formula; symmetry; case; theory; remark; enthalpy of formation [eV/atom]; expt.
CoFe; Cmmm, orthorhombic; -; PBE; -; 0.0; -
MnPtIn; P6₃/mmc, hexagonal; -; AM05; doubtful: it includes the strain energy of another functional's geometry; -0.1; -
SnGe2SiO8; Imm2; -; SCAN; doubtful: it includes the strain energy of another functional's geometry; -2.1; -
Sn2AsPCl2; -; sheet; MACE-MPA-0 (machine-learned potential); -; -0.4; -
AgCuPdIn; F4̄3m, cubic; -; PBEsol; -; -0.2; -
Ti₃Mo₃C₅; Cm, monoclinic; -; AM05; -; -0.6; -
SnGe₃O₈; C2/m, monoclinic; -; PBE; -; -1.6; -
NbMoV₂O₈; Pmmm, orthorhombic; -; PBEsol; doubtful: it includes the strain energy of another functional's geometry; -2.3; -
Ge₃Si₃N₈; P6̄, hexagonal; -; PBEsol; doubtful: it includes the strain energy of another functional's geometry; -0.8; -
AuCuZn₂Si₂; F222, orthorhombic; -; vdW-DF; -; 0.2; -
GeSi₅; P3m1, trigonal; -; r2SCAN; -; 0.0; -
TiTaSi₄; F222, orthorhombic; -; r2SCAN; doubtful: it includes the strain energy of another functional's geometry; -0.5; -
Na₃Bi; Fm3̄m, cubic; -; PBE+D3(BJ); -; -0.4; Na3Bi (P63/mmc): formation enthalpy = -190.5 kJ/mol
BaPbRu₂O₆; Imm2, orthorhombic; -; AM05; -; -1.4; -
TaWNi₆; P6̄m2, hexagonal; -; PET-OMat-S (machine-learned potential); -; -0.2; -
Cd₄Se₃Te; P3m1, trigonal; -; r2SCAN; -; -0.7; -
Zr2SSe2Te; P3m1; -; PBE+D3(BJ); -; -1.2; -
PtAuSn2; P-3m1; -; r2SCAN; -; -0.4; -
RbFe₂Bi₂; I4/mmm, tetragonal; FM ordering; PW91; doubtful: it includes the strain energy of another functional's geometry; 0.2; -
Mn₆MgInC₂; Fm3̄m, cubic; FM ordering; LDA; doubtful: it includes the strain energy of another functional's geometry; 0.0; -
EuCdZnP₂; P3m1, trigonal; -; PBEsol; -; -0.7; -
Mg₂GePBr₃; P4/mmm, tetragonal; -; PBE+D3; -; -0.9; -
Re₂S₃Se; P3m1, trigonal; -; LDA; doubtful: it includes the strain energy of another functional's geometry; -0.4; -
PbSiSb₂; R3m, rhombohedral; -; r2SCAN+rVV10; -; 0.2; -
Mg₃ZnO₄; R3̄m, rhombohedral; -; r2SCAN+rVV10; -; -2.7; -
Ga₆P₃As₂Sb; P1, triclinic; -; PBEsol; doubtful: it relaxed to a cell whose proportions differ from the given one's by over 8%; -0.3; -
SnSi₂; I4/mmm, tetragonal; -; PBE; -; 0.4; -
RbHg₂AsSe; I4̄m2, tetragonal; -; MACE-MPA-0 (machine-learned potential); -; -0.3; -
Ag₃Bi₂PS₆; P3̄m1, trigonal; -; PET-OMat-S (machine-learned potential); -; -0.1; -
Sc₁₂MnCoTe₄; P6̄2m, hexagonal; -; PBEsol; -; -0.7; -
NiSi₂; I4/mmm, tetragonal; -; SevenNet-l3i5 (machine-learned potential); doubtful: it relaxed to a cell whose proportions differ from the given one's by over 8%; -0.1; NiSi2 (Fm-3m): formation enthalpy = -20.85 kcal/mol (298 K)
Hf₂Pt₂S₇Se; Cm, monoclinic; -; PET-MAD-S 1.6 (machine-learned potential); -; -1.0; -